[PBEsol on HSE06 geometries] m-hafnium(IV) oxide, C–C defect pair (C_O–C_O), net charge +1, electron spin 1/2, host O sites with 3 bonds to Hf averaging 2.08 Å and 3 averaging 2.08 Å, symmetry close to C1: net spin on all the C atoms = 0.49 electrons, net spin on all the Hf atoms = 0.31 electrons, net spin on all the O atoms = 0.20 electrons
[PBEsol (partly with r2SCAN force constants) + T-matrix and Boltzmann transport] wurtzite gallium mononitride, interstitial O atom (O_i), neutral defects at 1e20 cm⁻³ (remark: the same calculation in r2SCAN missed its lab check; rough, as an atom is too loosely held to be harmonic): mean phonon-defect scattering rate from the force-constant change alone (1 THz) = 0.59 ns⁻¹, mean phonon-defect scattering rate from the force-constant change alone (1.5 THz) = 4.0 ns⁻¹, mean phonon-defect scattering rate from the force-constant change alone (2 THz) = 21 ns⁻¹, mean phonon-defect scattering rate from the force-constant change alone (3 THz) = 88 ns⁻¹, mean phonon-defect scattering rate from the force-constant change alone (4 THz) = 59 ns⁻¹, mean phonon-defect scattering rate from the force-constant change alone (6 THz) = 30 ns⁻¹
[r²SCAN] nickel disilicide (#225), freestanding 1.05-nm-diameter nanowire oriented along the [100] direction, 36 atoms/cell, cell formula Ni12Si24 (remark: this method missed its lab check on elements' work functions): work function = 4.54 eV
[transition-state theory on HSE06-D3(BJ)//r2SCAN+rVV10] amorphous TiO2 surface with an OH density of 4.1 nm⁻², reaction MoO2Cl2 → MoO2Cl* + Cl*, lateral cell area 1.46 nm², under 10 Pa of gas (remark: r2SCAN+rVV10 missed its lab check on sticking probabilities; one patch of a glass that a learned potential made; with estimated vibrations): log10 of the rate constant of the reaction from the adsorbed state in s⁻¹ (250 °C) = 8.7